Calculated properties

Calculations on a free-standing (100) AlN slab (bct, P42/mnm) comprising 6 cation layers (indices based on a 5.3 × 5.3 × 3.1 Å unit cell, 2×1 supercell, coverage of 3 H2O per 33 Å² on each side) with one-shot HSE06 on r2SCAN+rVV10 orbitals and geometries (remark: not checked against measurements) yield an energy with respect to bulk wurtzite (P63mc) and gas-phase H2O at 0 K of -208.0 meV per cation and an energy of the parent crystal relative to bulk wurtzite (P63mc) of 66.6 meV per cation.